Computed values

ZrSnSe$_{2}$S$_{2}$ (No. 10), 2/2 superlattice
functional: r²SCAN+rVV10
density of states within about 0.4 eV of the Fermi level: 0.133 states/eV per atom

PtNiGeSi (Pm)
functional: DFT (PBEsol)
density of states within about 0.4 eV of the Fermi level: 0.278 states/eV per atom

LaYCF (No. 166), 2/2 superlattice
functional: optB88-vdW
density of states within about 0.4 eV of the Fermi level: 0.340 states/eV per atom

HfZrTi$_{2}$N$_{2}$ (No. 6), 1/1 superlattice
functional: r2SCAN meta-GGA
density of states within about 0.4 eV of the Fermi level: 0.464 states/eV per atom

NbMoCr$_{2}$Al$_{2}$C$_{2}$ (No. 156), 1/1 superlattice
functional: DFT-LDA
density of states within about 0.4 eV of the Fermi level: 0.664 states/eV per atom

SnNi$_{3}$ (No. 59)
functional: DFT (PBE)
density of states within about 0.4 eV of the Fermi level: 0.782 states/eV per atom

Hf$_{2}$NbNiSi$_{4}$ (No. 6)
functional: DFT (PBEsol)
density of states within about 0.4 eV of the Fermi level: 0.438 states/eV per atom

TaNbN2 (P-6m2)
functional: SCAN
density of states within about 0.4 eV of the Fermi level: 0.078 states/eV per atom

Pd$_{4}$SnPbGe$_{2}$ (No. 4), 2/2 superlattice
functional: r2SCAN meta-GGA
density of states within about 0.4 eV of the Fermi level: 0.286 states/eV per atom

Fe2Co4MnNi (P4/mmm), 1 + 1 superlattice
functional: r2SCAN meta-GGA
density of states within about 0.4 eV of the Fermi level: 0.818 states/eV per atom
spin polarisation near the Fermi level: -69.00 %
largest spin moment on one atom: 3.385 μB

Zr$_{2}$Mo (No. 69)
functional: r2SCAN meta-GGA
density of states within about 0.4 eV of the Fermi level: 1.190 states/eV per atom

YAlGe (No. 63)
functional: DFT-LDA
density of states within about 0.4 eV of the Fermi level: 0.284 states/eV per atom

TiNbCN (No. 156)
functional: DFT (PBEsol)
density of states within about 0.4 eV of the Fermi level: 0.305 states/eV per atom

HfCo$_{2}$Ge (No. 123)
functional: r2SCAN meta-GGA
density of states within about 0.4 eV of the Fermi level: 0.707 states/eV per atom

cubic SrTaO$_{3}$
functional: DFT (PBE)
remark: doubtful
density of states within about 0.4 eV of the Fermi level: 0.225 states/eV per atom

AlFe$_{2}$ (No. 227)
functional: SCAN
density of states within about 0.4 eV of the Fermi level: 0.634 states/eV per atom
spin polarisation near the Fermi level: -17.98 %
largest spin moment on one atom: 2.168 μB